{"compound": "CuPbAsO4", "space_group": "P-1", "system": "(001) in-plane biaxial strain of -1.5%", "method": "DFT-LDA", "calculated direct gap Eg,dir [eV]": 2.071}
{"compound": "LiZn2InSe4", "space_group": "I-42m", "method": "HISS", "calculated direct gap Eg,dir [eV]": 2.911, "directional harmonic mean hole mass ⟨1/mh*⟩⁻¹ [m_e]": 0.377, "Voigt–Reuss–Hill shear modulus [GPa]": 23.27, "E_Hill [GPa]": 60.60, "C11 [GPa]": 68.34, "C12 [GPa]": 40.65}
{"compound": "ZrAgIn", "space_group": "F-43m", "method": "DFT (PBEsol)", "remark": "doubtful: the gap is so narrow that the bands may be crossed or inverted", "calculated direct gap Eg,dir [eV]": 0.017}
{"compound": "RbLuSe2", "space_group": "R-3m", "system": "cell parameters taken from RbLaSe2", "method": "r2SCANh", "calculated direct gap Eg,dir [eV]": 3.489}